According to r2SCAN, trigonal SrZnO2 (P3m1, #156) has a formation energy of -2.14 eV/atom.